DFT results

crystal & case & method & remark & energy change on moving the solute from a substitutional site in bulk Rh to the segregation site [eV] \\
\hline
S in fcc Rh at the Σ = 11 symmetric tilt boundary, GB plane (113), rotation axis [1$\bar{1}$0] & interstitial site of lowest energy, 1 impurity atom per 0.84 nm² & r2SCAN & this method missed its lab check & -0.64 \\